compound & system & method & Mo-O Wiberg bond order (forming bond) \\
\hline
the first transition state in the aqueous cleavage of the Mo-O bond of MoO2(OH)-OMoO2OH (a cluster model of MoO3) by NH2OH (by its O) & 3 further explicit waters, etchant at 1 mol/L, a path on which the metal first binds the new group; at this point: Mo-O forms and H transfer & ωB97M-V/SMD//B3LYP-D4 & 0.21 \\